[GGA-PBEsol] baddeleyite (ZrO2), biaxially strained by +1% in the (001) plane: mean electron effective mass = 1.45 electron masses
[rSCAN] Tl3ClBr2 (P-6m2): mean electron effective mass = 0.30 electron masses
[GLLB-SC] ordered Cd0.5Zn0.5S (P-4m2): mean electron effective mass = 0.19 electron masses
[LDA] WMo3Te8 (Imm2) (remark: doubtful): mean electron effective mass = 0.55 electron masses
[rev-vdW-DF2] alpha-PbO (P4/nmm), biaxially strained by +0.75% in the (001) plane: mean electron effective mass = 0.32 electron masses
[GGA-PBE] ordered SrHf0.5Zr0.5O3 (Pmm2): mean electron effective mass = 0.58 electron masses
[LDA] GeSiO4 (P21), at 2 GPa: mean electron effective mass = 0.52 electron masses
[GGA-PBE] AlTaO4 (C2/m), under biaxial strain of -3% in the (001) plane, other dimensions fixed: mean electron effective mass = 1.05 electron masses
[LDA] YGa2Al3N6 (Cm): mean electron effective mass = 0.26 electron masses
[r²SCAN] Ba3ZrTi2O9 (Pmm2): mean electron effective mass = 0.82 electron masses
[GGA-PBE] ordered Hf0.5Zr0.5O2 (Pc), biaxially strained by -3% in the (001) plane: mean electron effective mass = 1.87 electron masses
[GGA-PBE] brookite TiO2 (Pbca), +1% biaxial strain in the (001) plane: mean electron effective mass = 1.64 electron masses [experimental value: unstrained TiO2 (anatase, I41/amd): electron mass 1 m_e (single crystal)]